Task: estimate the HSE06 result for a Sb substitutional on La (Sb(La)) in hexagonal La₂O₃ (charge -1, spin 1/2, about Cs symmetry, nucleus: La with 7 O at 2.36 to 2.79 Å, 3.48 Å from the atom with the most spin, mean of 2 alike) (remark: this charge is never the stable one; the isotropic part lacks core polarization).
Answer: isotropic part of the ¹³⁹La hyperfine tensor 5.79 MHz and anisotropic HF constant b of ¹³⁹La (defined by A∥ = a + 2b) 4.14 MHz